Calculated properties

According to MS2, AgCl₆MnSnTl (R3) has a magnetic moment of 0.50 μB per atom.
At the PBEsol level, As₆MoNb₃ (Cm) (under an applied pressure of 3 GPa) shows a volume of 17.6 Å³ per atom.
According to PBEsol, FeSe₆Zr₃ (R-3) has a volume of 21.0 Å³ per atom.
At the PBEsol level, Cu₂O₂Se₂Sr₂Zn (I4/mmm) shows a volume of 16.4 Å³ per atom.